With RPBE//rev-vdW-DF2, we obtain for CH adlayer on the Co/Si-terminated CoSi$_2$(110) surface (slab cell with a surface area of 1.21 nm²) (remark: not checked against measurements; the surface itself rearranges; lies above a mixture of thinner and denser layers in rev-vdW-DF2) an integral formation energy per adsorbate at 7.4 nm⁻², CH$_4$(g)/H$_2$(g) references of 1.70 eV.

With r2SCAN+rVV10//rev-vdW-DF2, we obtain for CHC adlayer on the Al-terminated Al$_3$Ta (110) facet (slab cell with a surface area of 1.4 nm²) (remark: not checked against measurements) an integral formation energy per adsorbate at 0.7 nm⁻², CH$_4$(g)/H$_2$(g) references of 3.60 eV.